Simulation summary

| crystal | symmetry | method | V/N [Å³ per atom] |
|---|---|---|---|
| bismuth gallium selenide BiGaSe₃ | Cm | r2SCAN+rVV10 | 28.2 |
| KLuSe2 | R-3m | DFT-r2SCAN | 27.9 |